Simulation summary

Crystal & Symmetry & Functional & G_VRH [GPa] & Hill Young's modulus E_H [GPa] & C11 [GPa] & C12 [GPa] & C13 [GPa] & C33 [GPa] \\
\hline
NaTaAs2 & R-3m & SevenNet-l3i5 (machine-learned potential) & 16.22 & 43.23 & 72.14 & 29.47 & 34.13 & 51.89 \\
K4ZnP2 & R-3m & PBEsol & 8.94 & 23.08 & 33.35 & 11.04 & 8.06 & 45.58 \\